## Ga$_2$BiSb (space group P$\bar{4}$m2)
GGA-PBEsol results
ΔE$_{mix}$ vs. F$\bar{4}$3m GaSb and F$\bar{4}$3m GaBi: 7.002 meV/atom

## Sr$_2$NiCu$_3$Si$_2$(11$\bar{2}$0) (space group P3m1), film thickness 10.2 Å
r²SCAN+rVV10 results
surface energy γ: 1.29 J/m2

## FeNiSb6 (space group C2/m), neutral Sb vacancy (site 4 of 4), 32-atom cell
HSE results
calculated HOMO-LUMO energy gap ΔE$_{HL}$: 0.000 eV

## CdSbO2Cl (space group P21/m), (010) surface, 10.0 Å film
DFT-LDA results
remark: doubtful: it includes the strain energy of another functional's geometry
surface energy γ: 0.82 J/m2

## FeRu$_2$Co$_5$Ni$_2$ (space group Cm)
r²SCAN results
remark: doubtful: it includes the strain energy of another functional's geometry
formation energy: 0.13 eV per atom

## La$_2$Ni$_3$Zn$_5$ (space group P$\bar{4}$m2), neutral nickel interstitial, 30 atoms per supercell, pure elements as reference
r²SCAN results
E$_f$: 0.24 eV

## MgZnGa (space group P$\bar{6}$m2)
r²SCAN results
formation energy: -0.11 eV per atom

## Cu$_7$BiO$_{12}$ (space group Im$\bar{3}$), neutral carbon in an interstitial position, 40 atoms per supercell, pure elements as reference
r²SCAN results
E$_f$: -0.75 eV

## SrPdAuAsBi (space group P4/nmm)
r²SCAN results
average volume per atom: 24.1 Å^3/atom

## Rb$_3$PoH (space group R$\bar{3}$m)
SCAN0 results
calculated largest gap near E$_F$: 3.763 eV
calculated HOMO-LUMO energy gap ΔE$_{HL}$: 3.763 eV

## 3R-LaCuO$_2$, lanthanum-site gadolinium, 1/13 substitution
GGA-PBEsol results
total magnetic moment per cell: 7 μB
largest atomic spin magnetic moment: 6.783 μB

## IrPt3 (space group P4/nmm), (100) surface, 8.2 Å film
HSE results
work function φ: 5.34 eV